{"formula": "BaCrP2O7", "sg": "P-1", "case": "(010) surface, ending in 2 O over Cr", "xc": "r²SCAN+U", "change in distance of the outermost O atoms from the slab midplane on relaxation [Å]": -0.05}
{"formula": "Cu2O", "sg": "Pn-3m, #224", "case": "nearest-neighbor Mg_Cu–Na_Cu pair", "xc": "HSE06", "remark": "the host may rearrange around Mg_Cu–Na_Cu(-1); the host may rearrange around Mg_Cu(-1)", "E_bind (> 0 is attractive) for Mg_Cu[-] + Na_Cu[0] -> (Mg_Cu–Na_Cu)[-] [eV]": 0.73}
{"formula": "MgAgSb", "sg": "I-4c2", "case": "Cr on Mg's site", "xc": "HSE06", "acceptor level (0/-) above Ev [eV]": 0.28, "acceptor level (0/-) below Ec [eV]": 0.02}
{"formula": "fluorite-type AuAl2", "case": "strontium dissolved at low concentration", "xc": "r2SCAN", "remark": "it replaces Al; with a chemical potential of -0.63 eV for the replaced atom", "dissolution energy from the elemental solute [eV]": 1.28}
{"formula": "Ba3(BO3)P", "sg": "P63/mmc, #194", "case": "(0001)-oriented surface, terminated by a half layer of P, with Ba beneath, from the bulk band edges", "xc": "r2SCAN", "CBM depth below vacuum [eV]": 2.5}
{"formula": "baddeleyite-type HfO2", "case": "nearest-neighbor Lu_Hf–N_O pair", "xc": "HSE06", "total magnetization for charge state q = -2 [Bohr magnetons]": 0}
{"formula": "PuS", "sg": "R-3m, #166", "case": "(01-12)-oriented surface, PuS-terminated, with PuS beneath", "xc": "r2SCAN", "E_surf [J/m2]": 0.8}
{"formula": "Ba4Al5", "sg": "P63/mmc, #194", "case": "(10-11)-oriented surface, Ba-terminated, with 3 Al beneath and, on the other side, Ba-terminated, with Ba beneath", "xc": "r2SCAN", "mean specific surface energy [J/m2]": 0.59, "mean surface stress (fxx + fyy)/2 (tension positive) [N/m]": 0.8}
{"formula": "Cu2CdSnTe2S2", "sg": "Fmm2", "case": "F on S's site", "xc": "r²SCAN+rVV10 with HSE06 band edges", "remark": "further charges may be stable", "transition level (+/-) above Ev [eV]": 0.30, "transition level (+/-) below Ec [eV]": 0.27}
{"formula": "Fe3Co", "sg": "P4/mmm", "case": "(001) surface, ending in 2 Fe over FeCo", "xc": "r2SCAN", "WF [eV]": 3.7}
{"formula": "BaSrMgAsP", "sg": "Cmc21", "case": "(010) surface, ending in Ba over As", "xc": "r²SCAN+rVV10", "mean of the two principal surface stresses (tension positive) [N/m]": 0.0}
{"formula": "alpha-Si3N4", "case": "Al_Si, 6c position, (x, y, z) = (0.09, 0.83, 0.29)", "xc": "r²SCAN with HSE06 band edges", "remark": "further charges may be stable", "acceptor level (0/-) above Ev [eV]": 1.12, "acceptor level (0/-) below Ec [eV]": 5.02}
{"formula": "CuMn3(PO4)4", "sg": "Pm", "xc": "r2SCAN", "ΔEf [eV atom⁻¹]": -2.1}
{"formula": "rutile GeO2", "sg": "P42/mnm, #136", "case": "V_Ge", "xc": "HSE06", "remark": "v_Ge(-4) may not be converged; v_Ge can rearrange into a lower defect", "total magnetization for charge state q = -4 [Bohr magnetons]": 0}
{"formula": "SrLaAgSeS2", "sg": "Cmcm, #63", "case": "(001)-oriented surface, terminated by a half layer of SrAgSe, with S beneath, from the bulk band edges", "xc": "HSE06", "CBM depth below vacuum [eV]": 3.2}
{"formula": "TaV4W", "sg": "F-43m, #216", "case": "(311)-oriented surface, Ta-terminated, with 3 V beneath", "xc": "r2SCAN", "WF [eV]": 4.1}